{"compound": "Cd4SeTe3", "space_group": "Cm", "system": "(010) surface, 4.6 Å film", "method": "PBE", "surface energy σ [J/m^2]": 0.2}
{"compound": "CuAu-type BiNa (110)", "system": "film thickness 7.2 Å", "method": "PET-OMat-S (machine-learned potential)", "surface energy σ [J/m^2]": 0.4}
{"compound": "ordered Ta0.25Nb0.75N (100)", "space_group": "Imm2", "system": "film thickness 4.4 Å", "method": "r2SCAN", "remark": "doubtful: it includes the strain energy of another functional's geometry", "surface energy σ [J/m^2]": 3.3}
{"compound": "B20 RhGe", "space_group": "P213", "system": "(001) surface, 4.8 Å film", "method": "r2SCAN", "surface energy σ [J/m^2]": 1.2}
{"compound": "LiSbO3", "space_group": "R-3", "system": "(11-20) surface, 10.4 Å film", "method": "r2SCAN+D3(BJ)", "surface energy σ [J/m^2]": 1.7}
{"compound": "CuAg (110)", "space_group": "P4/nmm", "system": "film thickness 7.9 Å", "method": "LDA", "remark": "doubtful: it includes the strain energy of another functional's geometry", "surface energy σ [J/m^2]": 1.5}
{"compound": "Co3Ge2 (11-20)", "space_group": "P-6m2", "system": "film thickness 7.9 Å", "method": "SevenNet-0 (machine-learned potential)", "surface energy σ [J/m^2]": 1.2}
{"compound": "white tin (Sn)", "system": "(110) slab, film thickness 6.3 Å", "method": "LDA", "remark": "doubtful: it includes the strain energy of another functional's geometry", "surface energy σ [J/m^2]": 0.8, "observed": "Sn (I41/amd): mean surface energy 0.685 J/m² (solid-vapour, at the melting point)"}
{"compound": "ordered GaAs0.5P0.5 (010)", "space_group": "Cm", "system": "film thickness 17.6 Å", "method": "PBEsol", "surface energy σ [J/m^2]": 0.7}
{"compound": "ZnCaCs2Br6 (110)", "space_group": "Fm-3m", "system": "film thickness 15.7 Å", "method": "LDA", "remark": "doubtful: it includes the strain energy of another functional's geometry", "surface energy σ [J/m^2]": 0.4}
{"compound": "ReFe3", "space_group": "P63/mmc", "system": "(0001) surface, 10.0 Å film", "method": "SevenNet-l3i5 (machine-learned potential)", "surface energy σ [J/m^2]": 2.5}
{"compound": "NbYO4 (010)", "space_group": "Imm2", "system": "film thickness 9.9 Å", "method": "PBE", "surface energy σ [J/m^2]": 0.7}
{"compound": "Lu2Al2GeSi", "space_group": "Imm2", "system": "(100) surface, 5.9 Å film", "method": "PBE", "remark": "doubtful: it includes the strain energy of another functional's geometry", "surface energy σ [J/m^2]": 1.1}
{"compound": "NbTaCN (11-20)", "space_group": "R3m", "system": "film thickness 6.3 Å", "method": "PET-OMat-S (machine-learned potential)", "surface energy σ [J/m^2]": 2.5}
{"compound": "ordered W0.5Mo0.5B2 (11-20)", "space_group": "R3m", "system": "film thickness 6.0 Å", "method": "PBE", "remark": "doubtful: it includes the strain energy of another functional's geometry", "surface energy σ [J/m^2]": 3.0}
{"compound": "wurtzite AlN (11-20)", "space_group": "P6_3mc", "system": "film thickness 7.8 Å", "method": "SCAN", "remark": "doubtful: it includes the strain energy of another functional's geometry", "surface energy σ [J/m^2]": 2.5}